Computed values

Sc2HfIn3 in P4/mmm, No. 123, (1 0 1) facet, 12.2 Å thick film; r²SCAN; surface energy per unit area 1.3 J/m2
BaCaSi in Pnma, (010) surface, 5.0 Å film; MACE-MPA-0+D3(BJ) (machine-learned potential); surface energy per unit area 0.5 J/m2
SrNiGe2 in Cmcm, No. 63, (0 0 1) facet, 8.3 Å thick film; LDA (remark: doubtful: it includes the strain energy of another functional's geometry); surface energy per unit area 1.3 J/m2
BaCa6 in R-3, No. 148, (10-10) facet, 9.5 Å thick film; optB86b-vdW (remark: doubtful: it includes the strain energy of another functional's geometry); surface energy per unit area 0.6 J/m2
Cu3Au-type PtCu3, (1 1 1) facet, 8.5 Å thick film; MEAM (force field); surface energy per unit area 1.4 J/m2
Mg3Y4Bi in R-3m, No. 166, (11-20) facet, 10.6 Å thick film; r²SCAN; surface energy per unit area 0.9 J/m2
RhAl3 in P63/mmc, No. 194, (11-20) facet, 4.3 Å thick film; PET-OMAD-S (machine-learned potential); surface energy per unit area 1.4 J/m2
Ti2MnFe in Fm-3m, No. 225, (1 1 0) facet, 4.1 Å thick film; PET-OMat-S (machine-learned potential); surface energy per unit area 2.2 J/m2
Ba2CaF6 in Immm, No. 71, (0 1 0) facet, 5.9 Å thick film; PBEsol; surface energy per unit area 0.6 J/m2
WFe2Al in P4/mmm, (110) surface, 12.1 Å film; HSE06 (remark: doubtful: it includes the strain energy of another functional's geometry); surface energy per unit area 2.7 J/m2
Rb2NaIrCl6 in P-3m1, No. 164, (11-20) facet, 7.0 Å thick film; PBEsol; surface energy per unit area 0.1 J/m2
TaAsTe in Immm, No. 71, (0 0 1) facet, 12.9 Å thick film; MS0 (remark: doubtful: it includes the strain energy of another functional's geometry); surface energy per unit area 1.2 J/m2
CdZn2O3 in I4/mmm, No. 139, (1 1 0) facet, 9.0 Å thick film; PBEsol; surface energy per unit area 0.5 J/m2
Mg5Pd4Ni in P4/mmm, (110) surface, 8.5 Å film; PBEsol; surface energy per unit area 1.3 J/m2
LaIrAl2 in R3m, No. 160, (11-20) facet, 6.5 Å thick film; r²SCAN; surface energy per unit area 1.3 J/m2
SnPtO4 in I41md, (110) surface, 9.3 Å film; PBEsol; surface energy per unit area 1.6 J/m2
Y3C2 in R-3m, (11-20) surface, 9.0 Å film; r²SCAN; surface energy per unit area 1.6 J/m2
TiSiO4 in P-421m, No. 113, (0 0 1) facet, 11.4 Å thick film; r²SCAN; surface energy per unit area 2.3 J/m2
LaIr4Ge6 in I-42m, No. 121, (0 0 1) facet, 4.5 Å thick film; HSE06 (remark: doubtful: it includes the strain energy of another functional's geometry); surface energy per unit area 1.4 J/m2
Co2Ni2Cu in P-3m1, No. 164, (10-10) facet, 8.5 Å thick film; LDA (remark: doubtful: it includes the strain energy of another functional's geometry); surface energy per unit area 3.5 J/m2
Ta5Mo in C2/m, (100) surface, 19.6 Å film; PBEsol; surface energy per unit area 2.9 J/m2
CaMgSb2 in Pmmn, No. 59, (1 0 0) facet, 10.9 Å thick film; PET-OMAD-S (machine-learned potential); surface energy per unit area 0.7 J/m2
NiAu5Cu6 in Cmmm, (010) surface, 17.5 Å film; PBEsol; surface energy per unit area 1.4 J/m2
BaYPt2P2 in P-3m1, No. 164, (11-20) facet, 4.1 Å thick film; HSE12s (remark: doubtful: it includes the strain energy of another functional's geometry); surface energy per unit area 1.1 J/m2
YZrGe in P4/nmm, (100) surface, 4.1 Å film; vdW-DF-cx (remark: doubtful: it includes the strain energy of another functional's geometry); surface energy per unit area 1.7 J/m2
PtAgO2 in P2/m, No. 10, (0 0 1) facet, 19.5 Å thick film; r²SCAN; surface energy per unit area 0.7 J/m2
Sc5Co in C2/m, No. 12, (1 0 0) facet, 20.3 Å thick film; WC (remark: doubtful: it includes the strain energy of another functional's geometry); surface energy per unit area 1.3 J/m2
GaAlTe3 in Cc, (010) surface, 12.6 Å film; LDA (remark: doubtful: it includes the strain energy of another functional's geometry); surface energy per unit area 0.5 J/m2
HfTi4MoN6 in C2/m, (100) surface, 13.6 Å film; OFR2 (remark: doubtful: it includes the strain energy of another functional's geometry); surface energy per unit area 2.6 J/m2
Ca2Pd2Au3 in C2/m, No. 12, (0 0 1) facet, 12.8 Å thick film; r2SCAN+SOC; surface energy per unit area 1.2 J/m2
NbIr3 in Pm-3m, (311) surface, 5.9 Å film; HSE06 (remark: doubtful: it includes the strain energy of another functional's geometry); surface energy per unit area 3.7 J/m2
Ca3Pd2Au in P4/mmm, (110) surface, 9.9 Å film; r²SCAN; surface energy per unit area 0.7 J/m2